Simulation summary

RPBE on rescaled rev-vdW-DF2 geometries predicts that outward diffusion of C at the N-terminated ε-TaN(10-11) surface (1.2 C atoms/nm², from its most stable site up to 2.15 Å deep to that on the surface) (remark: not checked against measurements; a host atom moved far off its site; metastable, as a structure with a displaced host atom lies lower) has an overall barrier height excluding zero-point energy of 1.17 eV.
r2SCAN+rVV10 gives the ligand transfer F* + CH3COCl → Cl* + CH3COF, which hands Cl to a top Zn atom (originally bonded to 4 F and 1 O) on fluorinated wurtzite ZnO(10-10), with 11.9 F per nm² (1.34 nm² cell) (remark: this method missed its lab check on barriers; a higher saddle may lie on the way; a more strongly bound state lies off this path; the barrier may be largely the molecule's release from another site; the surface is metastable, as it has a lower form) a maximum energy climb along the path through desorption, from any state to a later one of 0.42 eV.
ωB97M-V//r2SCAN+rVV10 predicts that the etch step (*O)2Si(OH)2 + HF(g) + H2O(g) → (*O)SiF(OH)2 + *OH + H2O(g) (HF breaking the Si-O back bond, with H2O as the proton's relay) on amorphous SiO₂ with an OH coverage of 4.1 nm⁻² (at a site where one Si atom starts bonded to O at 1.60, O at 1.63, O at 1.64, O at 1.64 Å, 1.45 nm² cell) (remark: r2SCAN+rVV10 missed its lab check on barriers; a better way to the gas may need less; one patch of a glass that a learned potential made; one site of one small amorphous model; the surface is metastable, as it has a lower form) has a maximum energy climb along the path through desorption, from any state to a later one of 0.82 eV.
r2SCAN+rVV10 gives the reaction O-H* + Nb(OEt)5 → O-Nb(OEt)4* + EtOH (first ligand exchange) on hydroxylated α-Al₂O₃(0001) (15.3 bridging OH nm⁻²) (1.37 nm² cell) (remark: this method missed its lab check on barriers; the path ends above the lowest product, and the step's own rise may be far lower) a largest energy rise from any state to any later state along the reaction coordinate, including product desorption of 1.62 eV.
HSE06-D3(BJ)//r2SCAN+rVV10 predicts that the ligand transfer F* + TiCl4 → Cl* + TiFCl3, which hands Cl to a top Ga atom (originally bonded to 3 F and 2 O; already with 2 Cl in place of as many F) on fluorinated β-Ga2O3(010), with 11.6 F per nm² (1.37 nm² cell) (remark: r2SCAN+rVV10 missed its lab check on barriers; a higher saddle may lie on the way; a more strongly bound state lies off this path; no saddle was found; the ligand ends on another atom; the surface is metastable, as it has a lower form) has a maximum energy climb along the path through desorption, from any state to a later one of 0.78 eV.
HSE06-D3(BJ)//r2SCAN+rVV10 with a CCSD(T) cluster correction gives the etch step (*Si)(*SiH)2SiH + F2(g) → (*Si)(*SiH)2SiF + HF(g) (F2 replacing H) on Si(110) with a monolayer of H (one on each outermost Si atom) (1.25 nm² cell) (remark: r2SCAN+rVV10 missed its lab check on barriers; a lower path may exist; for an etchant aimed at that atom, though a free one may go elsewhere; no saddle was found; the molecule's second half may instead land elsewhere or escape) an overall activation barrier including desorption (largest uphill energy difference from any state to a later one) of 0.09 eV.
rev-vdW-DF2//r2SCAN+rVV10 gives the reaction O-H* + TaCl5 → O-TaCl4* + HCl (first ligand exchange) on monoclinic HfO₂(1̄11) with hydroxyl coverages of 2.3 OH/nm² (terminal) and 2.3 OH/nm² (bridging) (1.31 nm² cell) (remark: r2SCAN+rVV10 missed its lab check on barriers; other bonds change too; the path ends above the lowest product, and the step's own rise may be far lower; the saddle may be that of another motion) an overall barrier height, largest energy difference between any state and a later, higher one, counting desorption of 1.64 eV.
RPBE on rescaled rev-vdW-DF2 geometries predicts that near-surface O diffusion into the Si-terminated ZrSi₂(021) slab (axes c < a < b, the most weakly bound atom of an adsorbed layer of 4.9 O atoms/nm² (3 per cell), with the others left on the surface, from its most stable site on the surface to that up to 2.58 Å deep) (remark: not checked against measurements) has an overall barrier height excluding zero-point energy of 1.92 eV.
BEEF-vdW on rescaled rev-vdW-DF2 geometries gives inward diffusion of O at the Al-terminated NiAl(100) surface (the most weakly bound atom of an adsorbed layer of 10.6 O atoms/nm² (7 per cell), with the others left on the surface, from its most stable site on the surface to that up to 2.15 Å deep) (remark: not checked against measurements; the layer reconstructs the surface, and other reconstructions may be lower; metastable, as a structure with a displaced host atom lies lower; a whole plane shifted sideways, so it may depend on the slab's size; the saddle leads to a state with a displaced host atom) an overall barrier height excluding zero-point energy of 1.61 eV.
rev-vdW-DF2//r2SCAN+rVV10 predicts that the etch step *RuO2 + *Cl → RuO2Cl(g) (the Ru is an adatom, and takes Cl from the terrace) on Ru(101̄0) with 6.5 Cl/nm² on the terrace (0.92 nm² cell) (remark: not checked against measurements; its electronic state is in doubt; r2SCAN+rVV10's magnetism here may be an artefact; the open-shell product is less sure) has a maximum energy climb along the path through desorption, from any state to a later one of 5.19 eV.
RPBE//r2SCAN+rVV10 gives the reaction O-H* + Zr(NEtMe)4 → O-Zr(NEtMe)3* + HNEtMe (first ligand exchange) on hydroxylated hexagonal La₂O₃(0001) (10.0 OH nm⁻²) (1.20 nm² cell) (remark: r2SCAN+rVV10 missed its lab check on barriers; crowded by its periodic images; includes a rearrangement after desorption) an overall barrier height, largest energy difference between any state and a later, higher one, counting desorption of 1.58 eV.
r2SCAN+rVV10 gives the ligand transfer F* + B(CH3)3 → CH3* + BF(CH3)2, which hands CH3 to a top Al atom (originally bonded to 4 F and 2 O) on glassy AlOF (1.39 nm² cell) (remark: this method missed its lab check on barriers; includes a rearrangement after desorption; one site of one small amorphous model; the starting site has a lower form) a maximum energy climb along the path through desorption, from any state to a later one of 1.49 eV.
rev-vdW-DF2 predicts that S ingress at the Si-terminated (111) face of TiSi₂ (C54) (axes a < b < c, 1.5 S atoms/nm², from its most stable site on the surface to that up to 2.15 Å deep) (remark: not checked against measurements; the clean surface is partly reconstructed; the saddle leads to a state with a displaced host atom) has an overall barrier height excluding zero-point energy of 3.42 eV and a zero-point energy correction to the barrier of 0 eV.
rev-vdW-DF2//r2SCAN+rVV10 predicts that the reaction O-Hf(C5H5)(NMe2)2* + H2O → O-Hf(C5H5)(NMe2)(OH)* + HNMe2 (co-reactant's ligand exchange; following O-H* + HfCp(NMe2)3 → O-Hf(C5H5)(NMe2)2* + HNMe2; the grafted Hf is bonded to two O of the surface) on m-ZrO₂(1̄11) surface hydroxylated with 4.5 bridge-bonded OH per nm² (1.33 nm² cell) (remark: r2SCAN+rVV10 missed its lab check on barriers; a higher saddle may lie on the way; the barrier may be largely the molecule's release from another site; the path ends above the lowest product, and the step's own rise may be far lower) has an overall barrier height, largest energy difference between any state and a later, higher one, counting desorption of 0.86 eV.
BEEF-vdW on rescaled rev-vdW-DF2 geometries predicts that indiffusion of atomic fluorine at the aluminum/cobalt-terminated CoAl(110) surface (the most weakly bound atom of an adsorbed layer of 10.3 F atoms/nm² (7 per cell), with the others left on the surface, from its most stable site on the surface to that 2.15 to 4.3 Å deep) (remark: not checked against measurements; magnetic, but relaxed without spin; metastable, as a structure with another adatom moved lies lower; the saddle leads to a state with another adatom moved) has an overall barrier height excluding zero-point energy of 4.06 eV.
RPBE on rescaled rev-vdW-DF2 geometries predicts that N in-diffusion at Ir(211) (stepped surface) (the most weakly bound atom of an adsorbed layer of 5.5 N atoms/nm² (4 per cell), with the others left on the surface, from its most stable site on the surface to that up to 2.15 Å deep) (remark: not checked against measurements; metastable, as a structure with two adatoms bonded lies lower) has an overall barrier height excluding zero-point energy of 2.17 eV.
r2SCAN+rVV10 on rescaled rev-vdW-DF2 geometries gives outward N diffusion at Ti₅Si₃(0001) (Si/Ti termination) (2.1 N atoms/nm², from its most stable site 2.15 to 4.3 Å deep to that up to 2.15 Å deep) (remark: not checked against measurements; the slab may have a lower magnetic state) an overall barrier height excluding zero-point energy of 3.48 eV.
rev-vdW-DF2//r2SCAN+rVV10 predicts that the etch step *In + *OH + HCl(g) → *In-Cl + H2O(g) (HCl turning OH into H2O, with its Cl going to In; once the site has reacted with 1 HCl) on a-InGaZnO₄ surface, no adsorbates (1.16 nm² cell) (remark: not checked against measurements; a higher saddle may lie on the way; one patch of a glass that a learned potential made; other bonds change too; the path doesn't form the gaseous product; the reference surface relaxed to a lower form) has a maximum energy climb along the path through desorption, from any state to a later one of 1.14 eV.
rev-vdW-DF2 gives near-surface N diffusion into the Al-terminated Al₃Ta(110) slab (the most weakly bound atom of an adsorbed layer of 4.3 N atoms/nm² (3 per cell), with the others left on the surface, from its most stable site on the surface to that up to 2.15 Å deep) (remark: not checked against measurements) an overall barrier height excluding zero-point energy of 1.18 eV, a zero-point energy correction to the barrier of -0.03 eV and a pre-exponential factor at 300 °C of 8.3e+12 s⁻¹.
RPBE on rescaled rev-vdW-DF2 geometries predicts that inward diffusion of H at the Si-terminated MnP-type RhSi(011) surface (axes b < a < c, the most weakly bound atom of an adsorbed layer of 10.1 H atoms/nm² (8 per cell), with the others left on the surface, from its most stable site up to 2.15 Å deep to that 2.15 to 4.3 Å deep) (remark: not checked against measurements) has an overall barrier height excluding zero-point energy of 0.53 eV.
RPBE//r2SCAN+rVV10 predicts that the etch step (*Ge)GeF3 + H(g) → *Ge• + GeHF3(g) (H• breaking the last Ge-Ge back bond) on Ge(111), with one H on each top Ge atom (1.25 nm² cell) (remark: r2SCAN+rVV10 missed its lab check on barriers; no saddle was found; semilocal DFT tends to lower or remove radicals' barriers) has a maximum energy climb along the path through desorption, from any state to a later one of 0.00 eV.
RPBE//r2SCAN+rVV10 gives the ligand transfer F* + Al(C2H5)3 → C2H5* + AlF(C2H5)2, which hands C2H5 to a top Ga atom (originally bonded to 5 F) on fivefold site of GaF₃(011̄2) (2.01 nm² cell) (remark: r2SCAN+rVV10 missed its lab check on barriers; a lower path may exist; a more strongly bound state lies off this path) a maximum energy climb along the path through desorption, from any state to a later one of 0.99 eV.
HSE06-D3(BJ)//r2SCAN+rVV10 gives the reaction C2H5* → H* + C2H4(g) (β-hydride elimination; the group's β H atom goes to a surface Sb atom that is three or more bonds from its site) at two bonded surface atoms (Ga-C2H5 and bare Sb) on otherwise uncovered (110) surface of GaSb (1.58 nm² cell) (remark: not checked against measurements; its electronic state is in doubt; the path ends above the lowest product, and the step's own rise may be far lower) an overall barrier height, largest energy difference between any state and a later, higher one, counting desorption of 2.07 eV.
r2SCAN+rVV10 on rescaled rev-vdW-DF2 geometries predicts that outward transport of nitrogen atoms at the Al₃Ti (110) facet terminated by aluminum (1.4 N atoms/nm², from its most stable site 2.15 to 5 Å deep to that up to 2.15 Å deep) (remark: not checked against measurements) has an overall barrier height excluding zero-point energy of 1.33 eV.
rev-vdW-DF2 gives O diffusing outward at the Mo/Si-terminated (110) surface of MoSi₂ in its tetragonal form (1.9 O atoms/nm², from its most stable site up to 2.15 Å deep to that on the surface) (remark: not checked against measurements; a host atom moved far off its site) an overall barrier height excluding zero-point energy of 0.00 eV, a zero-point energy correction to the barrier of -0.02 eV and a pre-exponential factor at 300 °C of 5.9e+12 s⁻¹.
rev-vdW-DF2 predicts that B diffusion into the Cu(110) surface (1.8 B atoms/nm², from its most stable site on the surface to that up to 2.15 Å deep) (remark: not checked against measurements; the saddle leads to a state with a displaced host atom) has an overall barrier height excluding zero-point energy of 0.25 eV, a zero-point energy correction to the barrier of -0.02 eV and a pre-exponential factor at 300 °C of 7.1e+12 s⁻¹.
RPBE on rescaled rev-vdW-DF2 geometries gives near-surface N migration away from the bulk at stepped Mo(321) (the most weakly bound atom of an adsorbed layer of 10.8 N atoms/nm² (6 per cell), with the others left on the surface, from its most stable site 2.15 to 4.3 Å deep to that up to 2.15 Å deep) (remark: not checked against measurements; a whole plane shifted sideways, so it may depend on the slab's size) an overall barrier height excluding zero-point energy of 1.22 eV.
ωB97M-V//r2SCAN+rVV10 gives the ligand transfer F* + SiCl2(CH3)2 → Cl* + SiFCl(CH3)2, which hands Cl to a top Hf atom (originally bonded to 6 F) on (1̄11) HfF₄ (1.78 nm² cell) (remark: r2SCAN+rVV10 missed its lab check on barriers; a more strongly bound state lies off this path) a maximum energy climb along the path through desorption, from any state to a later one of 0.49 eV.
rev-vdW-DF2 predicts that inward diffusion of N at the Sc-terminated ScSi(010) surface (axes c < a < b, the most weakly bound atom of an adsorbed layer of 10.3 N atoms/nm² (6 per cell), with the others left on the surface, from its most stable site up to 2.15 Å deep to that 2.15 to 4.3 Å deep) (remark: not checked against measurements) has an overall barrier height excluding zero-point energy of 1.37 eV, a zero-point energy correction to the barrier of -0.03 eV and a pre-exponential factor at 300 °C of 7.3e+12 s⁻¹.
HSE06-D3(BJ)//r2SCAN+rVV10 with a CCSD(T) cluster correction gives the etch step (*N)2(*NH)Si(CH3) + HF(g) + H2O(g) → (*N)2SiF(CH3)···*NH2 + H2O(g) (HF adding across the Si-N back bond (to *NH), with H2O as the proton's relay) on NH₂/NH-terminated β-Si₃N₄(0001) (6.0 NH₂/nm², 6.0 NH/nm²) (1.50 nm² cell) (remark: r2SCAN+rVV10 missed its lab check on barriers; a better way to the gas may need less; a proton is already shared or passed in the adsorbed state) an overall activation barrier including desorption (largest uphill energy difference from any state to a later one) of 1.87 eV.
r2SCAN+rVV10 predicts that the reaction N-AlMeCl* + H → N-AlMe* + HCl (ligand's removal by a hydrogen atom; following N-H* + AlMe2Cl → N-AlMeCl* + CH4; the grafted Al is bonded to one N and one NH2 of the surface) on AlN(101̄0) slab whose top Al atoms each carry one NH₂ and whose top N atoms each carry one H (0.93 nm² cell) (remark: not checked against measurements; a lower path may exist; includes a rearrangement after desorption; no saddle was found) has a largest energy rise from any state to any later state along the reaction coordinate, including product desorption of 1.28 eV.
RPBE//r2SCAN+rVV10 predicts that the etch step (*C)3Si• + F2(g) → (*C)3SiF + F(g) (the dangling bond taking F from F2) on (0001) face of 4H-SiC with one hydrogen atom bonded to every surface silicon atom (0.98 nm² cell) (remark: r2SCAN+rVV10 missed its lab check on barriers; no saddle was found; on the hexagonally stacked one of this polytype's two terraces; other bonds change too; semilocal DFT tends to lower or remove radicals' barriers) has an overall activation barrier including desorption (largest uphill energy difference from any state to a later one) of 2.26 eV.